Calculated properties

substitutional Cl at the O site in amorphous InGaZnO₄, EF at the CBM, chemical potentials referenced to ½Cl₂ and ½O₂ by DFT-r2SCAN (remark: a learned potential made the glass; not checked against measurements) => standard deviation of the formation energy over sites, charge state +1 0.60 eV
substitutional nitrogen impurity (N_O) in an amorphous oxide of In and Ga in the atomic ratio 2:1, EF at the CBM, chemical potentials referenced to ½N₂ and ½O₂ by DFT-r2SCAN (remark: a learned potential made the glass; not checked against measurements, and a related check on crystals missed) => standard deviation of the formation energy over sites, charge state +1 0.56 eV, standard deviation of the formation energy over sites, charge state -1 0.21 eV
substitutional nitrogen impurity (N_O) in an amorphous oxide of In and Zn in the atomic ratio 1:5, EF at the CBM, chemical potentials referenced to ½N₂ and ½O₂ by HSE06 (relaxed in HSE06) (remark: a learned potential made the glass; not checked against measurements, and a related check on crystals missed) => standard deviation of the formation energy over sites, charge state +1 0.39 eV, standard deviation of the formation energy over sites, charge state 0 0.13 eV, standard deviation of the formation energy over sites, charge state -1 0.22 eV
interstitial H in amorphous In-Ga-Zn-O with an In:Ga:Zn atomic ratio of 2:1:2, Fermi level at the conduction band edge, relative to ½H₂ by HSE06 (relaxed in HSE06) (remark: a learned potential made the glass; not checked against measurements) => standard deviation of the formation energy over sites, charge state +1 0.23 eV, site-to-site spread (1σ) in the formation energy of the -1 state with only the hydride counted for the -1 state 0.30 eV
interstitial H in amorphous In-Ga-Zn-O with an In:Ga:Zn atomic ratio of 1:2:1, Fermi level at the conduction band edge, relative to ½H₂ by DD-PBE0 (remark: a learned potential made the glass; not checked against measurements) => standard deviation of the formation energy over sites, charge state +1 0.28 eV, site-to-site spread (1σ) in the formation energy of the -1 state with only the hydride counted for the -1 state 0.38 eV
substitutional fluorine impurity (F_O) in an amorphous oxide of Ga and Zn in the atomic ratio 1:5, EF at the CBM, chemical potentials referenced to ½F₂ and ½O₂ by DFT-HSE06 (remark: a learned potential made the glass; not checked against measurements; some of its traps are shallow in r2SCAN, and may ionise in a larger cell) => standard deviation of the formation energy over sites, charge state -1 0.39 eV
O vacancy holding one H in amorphous In-Ga oxide (In:Ga = 1:2), EF at the CBM, chemical potentials referenced to ½O₂ and ½H₂ by DD-PBE0 (remark: a learned potential made the glass; not checked against measurements; some of its traps are shallow in r2SCAN, and may ionise in a larger cell) => standard deviation of the formation energy over sites, charge state -1 0.59 eV
interstitial F in amorphous In-Ga-Zn oxide (In:Ga:Zn = 3:1:1), Fermi level at the conduction band minimum, against ½F2 by DD-PBE0 (remark: a learned potential made the glass; not checked against measurements) => standard deviation of the formation energy over sites, charge state -1 0.25 eV
N occupying the oxygen site in amorphous 10:1:1 In-Ga-Zn oxide, EF at the CBM, chemical potentials referenced to ½N₂ and ½O₂ by DFT-r2SCAN (remark: a learned potential made the glass; not checked against measurements, and a related check on crystals missed) => standard deviation of the formation energy over sites, charge state +1 0.42 eV, standard deviation of the formation energy over sites, charge state -1 0.30 eV
H_O (one H on an O site) in amorphous In-Ga-Zn oxide with In:Ga:Zn = 2:3:1, EF at the CBM, chemical potentials referenced to ½O₂ and ½H₂ by HISS (remark: a learned potential made the glass; not checked against measurements; some of its traps are shallow in r2SCAN, and may ionise in a larger cell) => standard deviation of the formation energy over sites, charge state -1 0.61 eV
a-In-Ga-O (In:Ga = 1:5) containing an H_i defect, Fermi level at the conduction band edge, relative to ½H₂ by DFT-HSE06 (remark: a learned potential made the glass; not checked against measurements; some of its traps are shallow in r2SCAN, and may ionise in a larger cell) => standard deviation of the formation energy over sites, charge state -1 0.36 eV
an O vacancy holding one H in amorphous Ga-Zn oxide (Ga:Zn = 2:1), Fermi level at the conduction band minimum, against ½O2 and ½H2 by DFT-r2SCAN (remark: a learned potential made the glass; not checked against measurements) => standard deviation of the formation energy over sites, charge state +1 0.43 eV
interstitial F in amorphous In-Ga-Zn-O with an In:Ga:Zn atomic ratio of 4:2:3, Fermi level at the conduction band edge, relative to ½F₂ by HSE06 (relaxed in HSE06) (remark: a learned potential made the glass; not checked against measurements) => standard deviation of the formation energy over sites, charge state -1 0.49 eV
interstitial H in amorphous In-Ga-Zn oxide (In:Ga:Zn = 4:1:1), Fermi level at the conduction band minimum, against ½H2 by DFT-HSE06 (remark: a learned potential made the glass; not checked against measurements; some of its traps are shallow in r2SCAN, and may ionise in a larger cell) => standard deviation of the formation energy over sites, charge state -1 0.40 eV
oxygen vacancy in amorphous indium–gallium–zinc oxide (In:Ga:Zn atomic ratio 5:1:3), Fermi level at the conduction band edge, relative to ½O₂ by DD-PBE0 (remark: a learned potential made the glass; not checked against measurements) => standard deviation of the formation energy over sites, charge state +2 0.56 eV
interstitial O in amorphous In-Ga-Zn-O with an In:Ga:Zn atomic ratio of 1:1:4, Fermi level at the conduction band edge, relative to ½O₂ by DFT-r2SCAN (remark: a learned potential made the glass; not checked against measurements, and a related check on crystals missed) => standard deviation of the formation energy over sites, charge state 0 0.19 eV, standard deviation of the formation energy over sites, charge state -2 0.40 eV
H_O (one H on an O site) in amorphous In-Ga-Zn oxide with In:Ga:Zn = 1:3:6, EF at the CBM, chemical potentials referenced to ½O₂ and ½H₂ by HISS (remark: a learned potential made the glass; not checked against measurements) => standard deviation of the formation energy over sites, charge state +1 0.40 eV
N on O's site in amorphous Ga2O3, Fermi level at the conduction band minimum, against ½N2 and ½O2 by DFT-r2SCAN (remark: a learned potential made the glass; not checked against measurements, and a related check on crystals missed) => standard deviation of the formation energy over sites, charge state +1 0.40 eV, standard deviation of the formation energy over sites, charge state -1 0.31 eV
N occupying the oxygen site in amorphous 1:4:1 In-Ga-Zn oxide, EF at the CBM, chemical potentials referenced to ½N₂ and ½O₂ by DFT-HSE06 (remark: a learned potential made the glass; not checked against measurements, and a related check on crystals missed; a single hole may be bound too weakly) => standard deviation of the formation energy over sites, charge state 0 0.21 eV
an O vacancy in amorphous In-Zn oxide (In:Zn = 1:2), Fermi level at the conduction band minimum, against ½O2 by HSE06 (relaxed in HSE06) (remark: a learned potential made the glass; not checked against measurements) => standard deviation of the formation energy over sites, charge state +2 0.67 eV
N on O's site in amorphous In-Ga-Zn oxide (In:Ga:Zn = 5:1:6), Fermi level at the conduction band minimum, against ½N2 and ½O2 by DD-PBE0 (remark: a learned potential made the glass; not checked against measurements, and a related check on crystals missed; a single hole may be bound too weakly) => standard deviation of the formation energy over sites, charge state 0 0.23 eV
doubly H-occupied O vacancy in amorphous indium zinc oxide (In/Zn = 1/1), EF at the CBM, chemical potentials referenced to ½O₂ and ½H₂ by HSE06 (relaxed in HSE06) (remark: a learned potential made the glass; not checked against measurements) => standard deviation of the formation energy over sites, charge state +2 0.23 eV, standard deviation of the formation energy over sites, charge state 0 0.47 eV
O vacancy holding one H in amorphous In-Zn oxide (In:Zn = 2:1), EF at the CBM, chemical potentials referenced to ½O₂ and ½H₂ by HISS (remark: a learned potential made the glass; not checked against measurements) => standard deviation of the formation energy over sites, charge state +1 0.28 eV
O vacancy holding one H in amorphous In-Ga oxide (In:Ga = 3:1), EF at the CBM, chemical potentials referenced to ½O₂ and ½H₂ by DD-PBE0 (remark: a learned potential made the glass; not checked against measurements; some of its traps are shallow in r2SCAN, and may ionise in a larger cell) => standard deviation of the formation energy over sites, charge state -1 0.54 eV